Simulation summary

With LAK with a full core hole on r2SCAN geometries, we obtain for an O atom (neighbours Ga at 1.83 Å (which has 4 O), Ga at 1.87 Å (5 O), Ga at 2.26 Å (6 O)) in amorphous oxide with a metal composition of In:Ga:Zn = 1:4:1 (quenched structure 8, no defects, broadening of 1 eV, energy axis shifted so the ZnO peak matches experiment) (remark: not checked against measurements; a learned potential made the glass) a peak absorption cross section at the oxygen K edge (1st peak out of 3) of 1.49 Mb, a σ_peak (O K-edge, 2nd of 3 peaks) of 0.56 Mb and an oxygen K-edge X-ray absorption cross section at peak 3 of 3 of 0.39 Mb.
With r2SCAN with a full core hole, we obtain for an O atom (neighbours In at 2.04 Å (which has 5 O), In at 2.07 Å (4 O), In at 2.25 Å (4 O); 3.54 Å from the defect) at an O vacancy (charge 0; the missing O was bonded to 2 In and 1 Ga; nearest metals In at 1.8 Å, In at 2.3 Å, Ga at 2.6 Å, Ga at 3.0 Å and Ga at 3.3 Å) in amorphous oxide with a metal composition of In:Ga:Zn = 3:2:1 (1 eV line broadening, absolute energy scale set by the measured peak of ZnO) (remark: not checked against measurements; a learned potential made the glass; it may ionize in a larger cell) a peak absorption cross section at the oxygen K edge (1st peak out of 4) of 0.74 Mb, a σ_peak (O K-edge, 2nd of 4 peaks) of 0.81 Mb, an oxygen K-edge X-ray absorption cross section at peak 3 of 4 of 0.39 Mb and an absolute height of the 4th of 4 oxygen K-edge XAS peaks of 0.43 Mb.
With LAK with a full core hole on r2SCAN geometries, we obtain for an O atom (neighbours In at 2.05 Å (which has 4 O), In at 2.08 Å (5 O), In at 2.13 Å (6 O)) in low-density a-InGaZnO4 (ρ = 5.24 g/cm³) (quenched structure 8, no defects, broadening of 1 eV, energy axis shifted so the ZnO peak matches experiment) (remark: not checked against measurements; a learned potential made the glass) a peak absorption cross section at the oxygen K edge (1st peak out of 2) of 0.99 Mb and a σ_peak (O K-edge, 2nd of 2 peaks) of 0.74 Mb.
Calculations on an O atom (neighbours In at 2.12 Å (which has 5 O), In at 2.21 Å (5 O), In at 2.21 Å (6 O), In at 2.23 Å (6 O); 2.67 Å from the defect) at an O vacancy (charge 0; the missing O was bonded to 4 In; nearest metals In at 1.8 Å, In at 2.0 Å, In at 2.4 Å, In at 2.6 Å and In at 3.3 Å) in In-Ga-O in the amorphous phase (In:Ga at. ratio 3:1) (1 eV line broadening, absolute energy scale set by the measured peak of ZnO) with r2SCAN with half a core hole (remark: not checked against measurements; a learned potential made the glass; it may ionize in a larger cell) yield a peak absorption cross section at the oxygen K edge (1st peak out of 2) of 1.20 Mb and a σ_peak (O K-edge, 2nd of 2 peaks) of 1.01 Mb.
With LAK with a full core hole on r2SCAN geometries, we obtain for an O atom (neighbours Zn at 1.98 Å (which has 4 O), Zn at 1.98 Å (4 O), Zn at 2.09 Å (4 O), In at 2.10 Å (5 O); 2.54 Å from the defect) at an O vacancy (charge +2; the missing O was bonded to 1 In, 1 Ga and 2 Zn; nearest metals Zn at 2.1 Å, Zn at 2.3 Å, In at 2.4 Å, Ga at 2.4 Å and Zn at 3.3 Å) in amorphous oxide with a metal composition of In:Ga:Zn = 2:1:3 (1 eV line broadening, absolute energy scale set by the measured peak of ZnO) (remark: not checked against measurements; a learned potential made the glass) a peak absorption cross section at the oxygen K edge (1st peak out of 4) of 0.93 Mb, a σ_peak (O K-edge, 2nd of 4 peaks) of 1.01 Mb, an oxygen K-edge X-ray absorption cross section at peak 3 of 4 of 0.81 Mb and an absolute height of the 4th of 4 oxygen K-edge XAS peaks of 0.46 Mb.
With LAK with a full core hole on r2SCAN geometries, we obtain for an O atom (of a hydroxyl; neighbours Zn at 1.96 Å (which has 4 O), Zn at 1.99 Å (4 O), In at 2.18 Å (4 O); H at 1.008 Å; 1.01 Å from the defect) at interstitial H (charge +1; as a hydroxyl; nearest metals Zn at 2.4 Å, Zn at 2.4 Å, In at 2.6 Å, Ga at 2.7 Å and In at 2.9 Å) in amorphous oxide with a metal composition of In:Ga:Zn = 5:1:6 (1 eV line broadening, absolute energy scale set by the measured peak of ZnO) (remark: not checked against measurements; a learned potential made the glass) a σ_peak of the O K-edge absorption (single peak) of 1.60 Mb.
Calculations on an O atom (neighbours Ga at 1.83 Å (which has 4 O), Zn at 1.92 Å (4 O), Zn at 2.00 Å (3 O); 3.23 Å from the defect) at an O vacancy (charge 0; the missing O was bonded to 4 Zn; nearest metals Zn at 1.8 Å, Zn at 1.8 Å, Zn at 1.9 Å, Zn at 3.0 Å and Ga at 3.3 Å) in Ga-Zn-O in the amorphous phase (Ga:Zn at. ratio 1:1) (1 eV line broadening, absolute energy scale set by the measured peak of ZnO) with LAK with a full core hole on r2SCAN geometries (remark: not checked against measurements; a learned potential made the glass) yield a peak absorption cross section at the oxygen K edge (1st peak out of 4) of 0.81 Mb, a σ_peak (O K-edge, 2nd of 4 peaks) of 0.93 Mb, an oxygen K-edge X-ray absorption cross section at peak 3 of 4 of 0.64 Mb and an absolute height of the 4th of 4 oxygen K-edge XAS peaks of 0.50 Mb.
Calculations on an O atom (neighbours Ga at 1.85 Å (which has 3 O), Zn at 1.93 Å (5 O), In at 2.07 Å (5 O); 2.33 Å from the defect) at an O vacancy (charge 0; the missing O was bonded to 1 In and 2 Ga; nearest metals Ga at 1.1 Å, Ga at 1.7 Å, In at 2.6 Å, In at 3.0 Å and Zn at 3.3 Å) in amorphous oxide with a metal composition of In:Ga:Zn = 2:1:1 (1 eV line broadening, absolute energy scale set by the measured peak of ZnO) with LAK with a full core hole on r2SCAN geometries (remark: not checked against measurements; a learned potential made the glass) yield a peak absorption cross section at the oxygen K edge (1st peak out of 5) of 0.44 Mb, a σ_peak (O K-edge, 2nd of 5 peaks) of 0.91 Mb, an oxygen K-edge X-ray absorption cross section at peak 3 of 5 of 0.70 Mb, an absolute height of the 4th of 5 oxygen K-edge XAS peaks of 0.79 Mb and an absolute height of the 5th of 5 oxygen K-edge XAS peaks of 0.46 Mb.